First-principles data

| crystal | space group | case | functional | remark | result |
|---|---|---|---|---|---|
| MgBiO3 | R-3 | +2% biaxial strain in the (10-10) plane, other dimensions held | HISS | without LO-TO splitting | highest phonon wavenumber at q = 0 (without LO–TO splitting) 628 cm⁻¹ |
| Au3Mo | No. 166 | at the lattice parameters of MoPd3 | HSE06 hybrid DFT | - | lowest ω_opt(Γ) (< 0 if imaginary) 62.75 cm⁻¹ |